Calculated properties

single zirconium adatom at a close-packed step of Ag(100); r2SCAN+rVV10 (remark: the adatom is metastable, as it's lower once it enters or rearranges the surface; functionals disagree on its spin); adatom energy at the step bottom relative to the terrace: -0.630 eV
bare W(100), one impact of a neutral 25 eV He atom, incident along the normal, on a line that passes 0.81 Å from W at the top and 1.67 Å from W 1.5 Å below the top, slab at 0 K; r2SCAN+rVV10 on r2SCAN geometries (remark: not checked against measurements; one trajectory, not a mean; too near zero to tell its sign); ΔE from the pre-impact slab and free projectile to the relaxed slab and everything that left it, at rest: -0.11 eV
diffusion of the interstitial Cu along the (11-22) twin boundary in WC-type TaN; RPBE (remark: not checked against measurements); segregation energy referenced to the identical defect in bulk TaN (negative values favor segregation): -7.26 eV
the transition state of the gas-phase ligand exchange Ir(CH3)3F3 + Al(CH3)3 → Ir(CH3)4F2 + Al(CH3)2F, doublet path; ωB97X-D3(BJ); imaginary frequency ν‡ (absolute value): 66 cm^-1; net Hirshfeld charge on the first reactant moiety: 0.28 e; net unpaired spin population on the atoms from the first reactant: 1.00
HfO2 [Pca21], Sc on Hf's site, net spin 1 μB at charge 0 and 0 μB at charge -1; HISS (remark: the same atoms are lower as another defect; such values missed their lab check); FWHM at 0 K of the luminescence from electron capture by a centre of charge 0: 0.56 eV
hydroxylated α-cristobalite SiO2(101) (single silanols, 4.9 OH/nm²), band of the Si-O stretch of OH bonded to Al and Si (one mode per cell) at the reacting site before the step Al-O-H* + Hf(NMe2)4 → Al-O-Hf(NMe2)3* + HNMe2 (earlier: AlMe3 monomer binds at O-H and loses Me as CH4, then H2O replaces the grafted group's Me with OH, releasing CH4 (twice)), simulation cell of 1.6 nm²; GGA-PBEsol; average bond length for the stretching mode: 1.698 Å
otherwise H-covered Si(110), band of the antisymmetric Ge-H stretch of GeH3 bonded to Si (one mode per cell) at the reacting site after the step Ge2H6(g) → GeH3* + GeH3* (at two bonded surface atoms (bare Si and bare Ge)), 1.3 nm² cell; rev-vdW-DF2 (remark: the product may have lower forms); average bond length for the stretching mode: 1.545 Å
wurtzite gallium nitride [P6_3mc, No. 186], F(i)–Fe(Ga) center, total magnetization (μB): 4 for q = 0, 5 for q = -1; HSE (remark: the same atoms are lower as another defect; such values missed their lab check); energy released on relaxing charge state 0 from the equilibrium geometry of charge state -1 to its own: 0.58 eV; Huang–Rhys factor S for relaxation in charge state 0 from the geometry of charge state -1: 10; accepting-mode phonon energy ħΩ for charge state 0, along the 0/-1 configuration coordinate: 52 meV; energy released on relaxing charge state -1 from the equilibrium geometry of charge state 0 to its own: 0.69 eV; Huang–Rhys factor S for relaxation in charge state -1 from the geometry of charge state 0: 12; accepting-mode phonon energy ħΩ for charge state -1, along the 0/-1 configuration coordinate: 52 meV
otherwise clean GaAs(110), reaction CH3* + H* → CH4(g) (recombinative desorption) at two bonded surface atoms (Al-CH3 and As-H), 1.35 nm² cell; r2SCAN+rVV10; TS distance between the C and H atoms that become bonded: 1.61 Å; R(Al-C) in the transition-state geometry, bond broken: 2.07 Å; R(As-H) in the transition-state geometry, bond broken: 1.79 Å; lower bound on the imaginary frequency of the transition state: 986 cm^-1
gaseous SiF4(PMe3), name: tetrafluoro(trimethylphosphine)silicon; binary-encounter-Bethe (BEB) theory on G0W0 levels//ωB97X-D3(BJ) (remark: not checked against measurements); electron-impact ionisation rate coefficient for Maxwellian electrons at kT = 2 eV: 1.6e-16 m³/s; electron-impact ionisation rate coefficient for Maxwellian electrons at kT = 3 eV: 1.8e-15 m³/s; electron-impact ionisation rate coefficient for Maxwellian electrons at kT = 5 eV: 1.5e-14 m³/s; electron-impact ionisation rate coefficient for Maxwellian electrons at kT = 10 eV: 1e-13 m³/s
4H-silicon carbide, Sc(Si)–Cl(C) center, 4H polytype, charge -1, spin 1/2, on the hexagonal site of C and the quasi-cubic site of Si, about C1 symmetry, nucleus: C with 4 Si at 1.86 to 1.90 Å, 4.37 Å from the atom with the most spin; PBEsol on HSE06 geometries; A_iso(¹³C): 31.3 MHz; ¹³C anisotropic hyperfine parameter b (A∥ = a + 2b): 0.81 MHz; Voronoi spin population of the atom: 0.013 electrons
a-In–Ga–Zn–O with cation ratio In:Ga:Zn = 1:4:1, Ga atom (bonded to 4 O; to 5 O without the defect; 2.30 Å from the defect) at an O vacancy with one H 3.1 Å away (charge -1; as H on metal; the missing O was bonded to 3 Ga; the metals nearest to the vacant site are Ga at 1.6 Å, Ga at 2.3 Å, Ga at 2.6 Å, Ga at 3.0 Å and Zn at 3.2 Å); HSE06 on r2SCAN geometries (remark: such values missed their lab check; a learned potential made the glass; it may ionize in a larger cell; metals trap two of the electrons, and in HSE06 such forms are almost never as stable as charge +1; includes a lasting rearrangement of the glass); ⁷¹Ga NMR quadrupolar coupling parameter C_Q: -12.3 MHz
zinc blende AlN with Ti on 2.08% of the cation sites and C on 2.08% of the anion sites, stress-free, one quasi-random Al47TiCN47 cell; HSE06 on r2SCAN+rVV10 geometries (remark: not checked against measurements); VBO vs. wurtzite phase, anion-site alignment: -0.02 eV; conduction band edge position relative to the wurtzite conduction band edge, aligned at the anions: -1.01 eV
dimolybdenum carbide [Pbcn, No. 60], Pt solute, chemical-potential range limited by precipitation of the pure elements or by vacancies forming spontaneously, without other compounds as competing phases; r²SCAN (remark: not checked against measurements; a lower, disordered structure isn't counted; this route is in doubt); activation energy for interstitial diffusion at equilibrium under Mo-rich conditions, referenced to the most stable site: 4.80 eV; activation energy for interstitial diffusion at equilibrium under C-rich conditions, referenced to the most stable site: 5.06 eV
silicon vacancy near the interface between SiO2 and Si0.75Ge0.25(001) strained to the Si lattice, depth in Si0.75Ge0.25 = 5.0 Å relative to interface 1, first-shell neighbours 1×Ge, 3×Si; HSE (remark: one site in one model; a nearby site is lower; a lower state of another sort isn't counted; not converged with the cell's size; this method missed its lab check); trap energy E_T − E_V for the +1/0 transition, with respect to the Si0.75Ge0.25 valence band: 0.06 eV; thermodynamic transition level (+1/0), energy below the conduction band edge of Si0.75Ge0.25: 0.86 eV; (+1/0) charge transition level above the a-SiO2 VBM: 3.78 eV; trap level (+1/0) below E_C of a-SiO2: 3.69 eV; trap energy E_T − E_V for the 0/-1 transition, with respect to the Si0.75Ge0.25 valence band: 0.24 eV; thermodynamic transition level (0/-1), energy below the conduction band edge of Si0.75Ge0.25: 0.67 eV
amorphous indium zinc oxide with an atomic In:Zn ratio of 1:2, O atom (bonded to 3 In and 1 Zn; 3.21 Å from the defect) at an O vacancy with two H 4.1 and 4.2 Å away (charge 0; as two H on metals; the missing O was bonded to 4 In; the metals nearest to the vacant site are In at 2.3 Å, In at 2.6 Å, In at 2.6 Å, In at 2.8 Å and Zn at 3.0 Å); r²SCAN (remark: not checked against measurements; a learned potential made the glass; with the core hole its sign may differ); initial-state O 1s core-level binding energy shift relative to the O average in the defect-free film: 0.08 eV; initial-state oxygen 1s core-electron binding energy minus that of the same atom without the defect: 0.14 eV
gaseous GeCl2(CO), name: carbonyldichlorogermanium; G0W0@ωB97X-D3(BJ)//ωB97X-D3(BJ) (remark: not checked against measurements); binding energy of occupied level 10 counted down from the HOMO, degenerate levels counted once: 20.5 eV; binding energy of occupied level 11 counted down from the HOMO, degenerate levels counted once: 24.3 eV; binding energy of occupied level 12 counted down from the HOMO, degenerate levels counted once: 25.1 eV; binding energy of occupied level 13 counted down from the HOMO, degenerate levels counted once: 36.7 eV
amorphous InGaZnO4 of low density (5.24 g/cm³), O atom (neighbours Ga at 1.85 Å (which has 4 O), Zn at 1.93 Å (4 O), In at 2.17 Å (6 O); 3.27 Å from the defect) at an O vacancy (charge 0; the missing O was bonded to 1 Ga and 2 Zn; nearest metals Ga at 1.6 Å, Zn at 1.7 Å, Zn at 2.1 Å, Zn at 2.9 Å and Ga at 3.0 Å); r2SCAN with a full core hole (remark: such values missed their lab check; a learned potential made the glass; includes a lasting rearrangement of the glass); O K-edge XAS onset shift vs. the same atom in the defect-free structure: 0.41 eV; centre-of-gravity shift of the O K-edge absorption spectrum with respect to the same atom in the defect-free cell: 0.13 eV
gaseous Ni(NH2)2, name: diamidonickel; G0W0@ωB97X-D3(BJ)//ωB97X-D3(BJ) (remark: not checked against measurements); binding energy of occupied level 13 counted down from the HOMO, degenerate levels counted once: 14.4 eV; binding energy of occupied level 14 counted down from the HOMO, degenerate levels counted once: 15.2 eV; binding energy of occupied level 15 counted down from the HOMO, degenerate levels counted once: 15.8 eV; binding energy of occupied level 16 counted down from the HOMO, degenerate levels counted once: 15.9 eV; binding energy of occupied level 17 counted down from the HOMO, degenerate levels counted once: 16.0 eV; binding energy of occupied level 18 counted down from the HOMO, degenerate levels counted once: 25.5 eV
an N dangling bond (backed by three Ga) near the interface of Al2SiO5 on GaN(0001), 1.0 Å into the GaN from interface 2, the N face, (000-1), of GaN against Al2SiO5, total charge 0, reaction: N-H + H′2 → N-H′ + HH′; HSE (remark: one path at one site in one model; not checked against measurements); ΔE‡ (forward): 2.18 eV; activation energy of the reverse reaction: 2.18 eV; ΔE_rxn: 0.00 eV
the reaction Co(iPr-amd)2(g) + CH3OH(g) → Co(s) + 2 HiPr-amd(g) + HCHO(g), HiPr-amd: N,N'-diisopropylacetamidine, iPr-amd: N,N'-diisopropylacetamidinate; r2SCAN+rVV10//rev-vdW-DF2 (remark: this method missed its lab check, putting depositions too far uphill); reaction energy without zero-point or thermal corrections: -0.04 eV; ΔG at 200 °C with each gas at 1 bar: -1.04 eV; ΔG at 300 °C with each gas at 1 bar: -1.23 eV; ΔG at 400 °C with each gas at 1 bar: -1.42 eV
Pb-doped Si3Ge (P-4m2, 2.08% of Si sites substituted, 7.5×10²⁰ cm⁻³), ordered-alloy crystal, periodically repeated neutral dopant, C2v site next to 2 Si and 2 Ge, fixed undoped r2SCAN cell, no spin–orbit coupling; TASK on r2SCAN geometries (remark: not checked against measurements; another form is close in energy, and other methods may prefer it); number of delocalized host-band carriers per dopant atom: 0.00
clean GaAs(110), reaction AsH3(g) → AsH2* + H* (dissociative adsorption; AsH2 goes to the Ga atom and H to the P atom) at two bonded surface atoms (bare Ga and bare P), 1.35 nm² cell; ωB97M-V//r2SCAN+rVV10 (remark: r2SCAN+rVV10 missed its lab check on barriers; the saddle may be that of another motion); activation barrier relative to an intermediate: 1.11 eV; E_TS relative to separated reactants: 0.35 eV; backward barrier from an intermediate: 0.68 eV
gas-phase ion-pair formation e⁻ + PMe2(tBu) → PMe(tBu)⁺ + CH3⁻ + e⁻; PBE0-D3(BJ)//ωB97X-D3(BJ) (remark: not checked against measurements); thermochemical reaction threshold ΔE(0 K): 10.34 eV
HfO2/SiO2 on Si(001), interstitial H (charge -1; 1.4 Å into the amorphous SiO2 from the Si/SiO2 interface at the channel's upper face; nearest its centre are H at 0.0 Å, Si at 1.5 Å and O at 2.4 Å) in a stack; PBEsol on HSE06 geometries (remark: atoms' shifts narrowly missed their lab check; one small model of the interface); initial-state Si 2p BE with the defect minus that without it, for one atom 1.5 Å from the defect center: -0.54 eV; initial-state O 1s BE with the defect minus that without it, for one atom 2.4 Å from the defect center: -0.34 eV; initial-state O 1s BE with the defect minus that without it, for one atom 2.5 Å from the defect center: -0.37 eV; defect-induced Si 2p BE shift without final-state effects (one atom 3.0 Å from the defect center, lower signed value of the 2 site types there): -0.43 eV; defect-induced initial-state Si 2p binding-energy shift for one atom 3.0 Å from the defect center (higher-valued of 2 site types at that distance): -0.28 eV; initial-state O 1s BE with the defect minus that without it, for one atom 3.2 Å from the defect center: 0.01 eV
Zn3MgSe4 [P-43m, No. 215], Si(i) defect, ordered phase of the alloy; DD-RSH-CAM (remark: a lower state may be missing; a charge may not be stable; this method missed its lab check); minimum stable charge state: -2 e
adsorbate-free Ge(100) with buckled Ge-Ge dimers in a p(2×2) arrangement, C atom (in C6H18N3Zr; bonded to 3 H and N; C-N 1.47 Å) of the adsorbed product of the step Zr(NMe2)4 → Zr(NMe2)3* + NMe2*, surface coverage 0.78 nm⁻²; r2SCAN on r2SCAN+rVV10 geometries (remark: the product may have lower forms); ground-state Bader charge of C: 0.33 e; final-state partial charge on C from Bader analysis, including the charge of the core hole: -0.82 e; Bader electrons gained by the adsorbate upon core-hole creation (overestimates the charge transfer): 0.26
reaction of Al(CH3CH(CH2)CH3)2* with RuF5* to form Al(CH3CH(CH2)CH3)2F* and RuF4* on Al-terminated RuAl(100); rev-vdW-DF2 (remark: this method missed its lab check; a lower minimum lies just before the saddle; only an estimate, as no saddle converged); activation barrier from reactants adsorbed at infinite separation: 0.22 eV
gaseous Al(hfac), name: (hexafluoroacetylacetonato)aluminium; binary-encounter-Bethe (BEB) theory on G0W0 levels//ωB97X-D3(BJ) (remark: not checked against measurements); electron-impact ionisation rate coefficient for Maxwellian electrons at kT = 2 eV: 6e-16 m³/s; electron-impact ionisation rate coefficient for Maxwellian electrons at kT = 3 eV: 3.8e-15 m³/s; electron-impact ionisation rate coefficient for Maxwellian electrons at kT = 5 eV: 2.2e-14 m³/s; electron-impact ionisation rate coefficient for Maxwellian electrons at kT = 10 eV: 1.2e-13 m³/s
intermediate in the aqueous oxidation of the Si-Si bond of SiH(NH2)2-SiH3 (a cluster model of silicon-rich nitride) by H2O2, 3 further explicit waters, etchant at 1 mol/L, multistep oxidation; at this point: adduct; ωB97M-V/SMD//B3LYP-D4; Si-Si Wiberg bond order (bond to the leaving group): 0.92; IAO charge on the central Si atom: 1.10 e; q_IAO(leaving Si): 0.31 e; new-bond Si–O Wiberg index: 0.51
interfacial Ir in the Cu(111)/Si3N4(0001) coincidence interface (beta polymorph of Si3N4), A = 0.50 nm² per solute, coincidence lattice of 9:1 surface meshes, azimuthal rotation 0°, Si3N4 strained by -0.3% and -0.3%; RPBE (remark: the same calculation in r2SCAN missed its lab check; an idealized interface, with no sites tried inside the Si3N4; the conductor would break within itself first; the fracture surfaces are metastable; includes a transfer of charge that parted faces wouldn't have); solute-induced change in the work of separation per solute atom in the Rice-Wang model, solute on the Si3N4 side after fracture (negative = embrittling): 1.82 eV
reaction Ru(CH2CHCH2)2(cod)* → Ru(cyclo[CCH2CH2CHCHCH2CH2CH])(CH2CHCH2)2* + H* on Ru(0001) precovered with 7.5 NH per nm², 1.59 nm² cell, cod: 1,5-cyclooctadiene; r2SCAN+rVV10//rev-vdW-DF2 (remark: the same calculation in rev-vdW-DF2 missed its lab check on clean surfaces' barriers; the layer has a lower arrangement that the search missed; it binds differently on the clean surface); transition-state energy relative to that on the clean surface, both referenced to the gas phase: 1.35 eV